Calculated properties

With DFT (r2SCAN), we obtain for W5V5Si6 [Cm, no. 8] a net magnetic moment μ of 0.00 μB per atom. With r2SCAN+U, we obtain for MgCu2O4 [P2/c, no. 13] a net magnetic moment μ of 0.00 μB per atom.